{"formula": "triclinic Pd13Ge2", "sg": "P-1", "xc": "r2SCAN", "average formation energy E_f for a vacancy set [eV]": 0.56}
{"formula": "Na2CdSiS4", "sg": "Pmn21", "case": "no spin", "xc": "r2SCANh", "calculated minimum direct band gap [eV]": 3.22, "crystal density [g cm⁻³]": 2.69}
{"formula": "rhombohedral ZnSiF6", "sg": "R-3", "xc": "r2SCAN+rVV10", "electron density-of-states effective mass [m₀]": 0.57, "hole density-of-states effective mass [m₀]": 10.69, "electron effective mass in the lightest direction [m₀]": 0.54, "largest principal value of the conduction-band effective mass tensor [m₀]": 0.59, "energy separation between the CBM and the opposite-spin conduction band edge [eV]": 0.00, "closest approach in energy of the top valence band to the next lower band around the VBM [eV]": 0.07}
{"formula": "tetragonal SnTe3(103) slab", "sg": "P4/mmm", "xc": "r2SCAN+rVV10", "γ_surf [J/m2]": 0.33}
{"formula": "orthorhombic ScZr3Co2(001) slab", "sg": "Cmme", "xc": "r2SCAN", "H2 adsorption energy ΔE_ads in the molecular state from r2SCAN [eV]": -0.28}
{"formula": "triclinic FeIn8(PF6)7F6", "sg": "P1", "xc": "r2SCAN", "remark": "the magnetic order is undecided", "total magnetic moment per atom [μB/atom]": 0.08}
{"formula": "In8Se", "sg": "I4/mmm", "xc": "r2SCAN+rVV10", "ΔH_f [eV atom⁻¹]": -0.05}
{"formula": "monoclinic Ca7Ni12ReO32", "sg": "Cm", "xc": "r2SCAN+U", "bulk modulus B [GPa]": 125}